Calculated properties

Compound, Symmetry, Theory, Volume [Å³/atom]
Tl3PbF5, "P4/nmm, No. 129", r2SCAN+rVV10, 18.8
CsKCa2F6, "Imm2, No. 44", r2SCAN0, 17.5
TiReF8, "Cmmm, No. 65", r²SCAN, 12.2
BaOs4Sb12 skutterudite, -, r²SCAN, 24.4
MoSeS, R-3m, r2SCAN+D4, 19.5
CdGaAlS4, "P3m1, No. 156", HSEsol, 21.6
PuO2(OH)2, "Pc, No. 7", r2SCAN+rVV10, 12.0
LuPt2, Fd-3m, GGA-PBE, 18.5
Sr4Fe2Ru2O11, "I4/mmm, No. 139", r2SCAN+U, 12.9
ThFeNi2Pt2, Cm, r²SCAN, 16.0
Hg3Re2O8, P-1, r2SCAN+rVV10, 17.9
GdBeB, "P-6m2, No. 187", r²SCAN, 14.5
RbMn2P2H, "Cmcm, No. 63", r²SCAN, 19.4
LaAgSe2, "Amm2, No. 38", HSEsol, 25.3
Hg2Ni3F12, "R-3, No. 148", r2SCAN+U, 12.8
Co2Be, "I4/mcm, No. 140", r²SCAN, 9.4